crystal  symmetry  functional  result
Pd3Bi2Sb2  C2/m  r2SCAN meta-GGA  Pd 4d projected DOS at the Fermi level (states/eV per Pd atom) 0.21; Bi 6s projected DOS at the Fermi level (states/eV per Bi atom) 0.031; Bi 6p projected DOS at the Fermi level (states/eV per Bi atom) 0.39; Sb 5s projected DOS at the Fermi level (states/eV per Sb atom) 0.050; Sb 5p projected DOS at the Fermi level (states/eV per Sb atom) 0.48
Y8P3OS4  R-3m  r2SCAN meta-GGA  Y 4d projected DOS at the Fermi level (states/eV per Y atom) 0.54; P 3p projected DOS at the Fermi level (states/eV per P atom) 0.070; O 2p projected DOS at the Fermi level (states/eV per O atom) 0.060; S 3p projected DOS at the Fermi level (states/eV per S atom) 0.071
Y3ScIn4  P4/mmm, tetragonal  r2SCAN meta-GGA  Y 4d projected DOS at the Fermi level (states/eV per Y atom) 0.69; Sc 3d projected DOS at the Fermi level (states/eV per Sc atom) 0.80; In 5s projected DOS at the Fermi level (states/eV per In atom) 0.053; In 5p projected DOS at the Fermi level (states/eV per In atom) 0.17
CoRhAs  P4/nmm  r2SCAN meta-GGA  Co 3d projected DOS at the Fermi level (states/eV per Co atom) 0.95; Rh 4d projected DOS at the Fermi level (states/eV per Rh atom) 0.55; As 4s projected DOS at the Fermi level (states/eV per As atom) 0.040; As 4p projected DOS at the Fermi level (states/eV per As atom) 0.10
CaTi4Te8  R-3m  r2SCAN+rVV10  Ca 3d projected DOS at the Fermi level (states/eV per Ca atom) 0.061; Ti 3d projected DOS at the Fermi level (states/eV per Ti atom) 1.46; Te 5s projected DOS at the Fermi level (states/eV per Te atom) 0.007; Te 5p projected DOS at the Fermi level (states/eV per Te atom) 0.14
Ca3Au7Sn3  P63/m, hexagonal  r2SCAN meta-GGA  Ca 3d projected DOS at the Fermi level (states/eV per Ca atom) 0.37; Au 5d projected DOS at the Fermi level (states/eV per Au atom) 0.093; Sn 5s projected DOS at the Fermi level (states/eV per Sn atom) 0.047; Sn 5p projected DOS at the Fermi level (states/eV per Sn atom) 0.75
Ba2CaPt  Pnna, orthorhombic  r2SCAN meta-GGA  Ba 5d projected DOS at the Fermi level (states/eV per Ba atom) 0.47; Ca 3d projected DOS at the Fermi level (states/eV per Ca atom) 0.20; Pt 5d projected DOS at the Fermi level (states/eV per Pt atom) 0.025
Sc2NiAs2  P63/mmc, hexagonal  r2SCAN meta-GGA  Sc 3d projected DOS at the Fermi level (states/eV per Sc atom) 0.40; Ni 3d projected DOS at the Fermi level (states/eV per Ni atom) 0.22; As 4s projected DOS at the Fermi level (states/eV per As atom) 0.001; As 4p projected DOS at the Fermi level (states/eV per As atom) 0.056